DFT results

crystal & system & method & remark & result \\
\hline
H interstitial defect in a low-density amorphous InGaZnO$_{4}$ network (5.24 g cm⁻³) & mean value over samples & HSE06 (relaxed in HSE06) & a learned potential made the glass; not checked against measurements; the RPA puts such levels lower in energy & E$_{CBM}$ − ε(+1/-1) for the lowest-energy site at each q (hydride only at q = -1) -0.60 eV \\
interstitial O$_{2}$ molecule in a-InGaZnO of composition In:Ga:Zn = 1:3:2 & void-adjacent site where it sits as triplet O$_{2}$ in charge state 0, neither O bonded to a metal & HISS & a learned potential made the glass; not checked against measurements, and a related check on crystals missed; one site in one model & (0/−2) thermodynamic transition level below the conduction band edge 0.96 eV; (0/−1) thermodynamic transition level below the conduction band edge 1.07 eV; (−1/−2) thermodynamic transition level below the conduction band edge 0.86 eV \\
an interstitial O2 molecule in amorphous In-Zn oxide (In:Zn = 1:1) & at a site beside a void where it rests at charge 0 as a triplet O2 molecule, with O bonded to In at 2.60 Å, and O bonded to Zn at 2.29 Å, Zn at 2.40 Å & HISS & a learned potential made the glass; not checked against measurements, and a related check on crystals missed; one site in one model & (0/−2) thermodynamic transition level below the conduction band edge 1.02 eV \\
N occupying the oxygen site in amorphous 1:4:1 In-Ga-Zn oxide & on O site, pre-defect bond distances to Ga/Zn/In = 1.82/1.96/2.08 Å & DD-PBE0 & a learned potential made the glass; not checked against measurements, and a related check on crystals missed; one site in one model & (+1/−1) thermodynamic transition level below the conduction band edge 1.45 eV; (+1/−1) thermodynamic transition level above the valence band edge 2.46 eV \\
amorphous indium zinc oxide (In:Zn = 1:3) with self-trapped holes forming a peroxide defect of charge +2 & on atoms within a few Å of an O site at the top of the valence band, originally bonded to Zn at 1.98 Å, Zn at 1.98 Å, In at 2.07 Å, Zn at 2.14 Å & HISS & a learned potential made the glass; not checked against measurements, and a related check on crystals missed; one site in one model & (+2/0) thermodynamic transition level below the conduction band edge 1.76 eV; (+2/0) thermodynamic transition level above the valence band edge 1.27 eV \\